With LAK on r2SCAN geometries, we obtain for a Zn atom (bonded to 4 O at 1.99 to 2.05 Å) in amorphous Ga-Zn oxide (Ga:Zn = 1:5) (defect-free, quenched sample 7) (remark: such values missed their lab check; a learned potential made the glass) a ⁶⁷Zn quadrupole coupling constant (C_Q) of 30.4 MHz.
With LAK on r2SCAN geometries, we obtain for a Zn atom (bonded to 5 O at 1.98 to 2.39 Å) in amorphous In-Zn mixed oxide with a molar In-to-Zn ratio of 1:2 (defect-free, melt-quenched sample 7) (remark: such values missed their lab check; a learned potential made the glass) a ⁶⁷Zn quadrupole coupling constant (C_Q) of 35.7 MHz.
With HSE06 on r2SCAN geometries, we obtain for a Zn atom (bonded to 5 O; to 4 O without the defect; 2.48 Å from the defect) at an O vacancy with one H 2.5 Å away (charge +1; as H on metal; the missing O was bonded to 3 Ga; the metals nearest to the vacant site are Ga at 1.8 Å, Ga at 2.2 Å, Ga at 2.3 Å, Zn at 2.8 Å and Ga at 3.1 Å) in amorphous In-Ga-Zn oxide (In:Ga:Zn = 1:4:1) (remark: such values missed their lab check; a learned potential made the glass; the sign means little, as η is near 1) a ⁶⁷Zn quadrupole coupling constant (C_Q) of 6.7 MHz.
Calculations on a Zn atom (bonded to 4 O; to 5 O without the defect; 2.21 Å from the defect) at an O vacancy (charge 0; the missing O was bonded to 1 In, 1 Ga and 2 Zn; nearest metals In at 1.7 Å, Zn at 1.9 Å, Zn at 2.2 Å, Ga at 2.6 Å and In at 3.6 Å) in amorphous oxide with a metal composition of In:Ga:Zn = 3:2:1 with LAK on r2SCAN geometries (remark: such values missed their lab check; a learned potential made the glass; includes a lasting rearrangement of the glass) yield a ⁶⁷Zn quadrupole coupling constant (C_Q) of 13.4 MHz.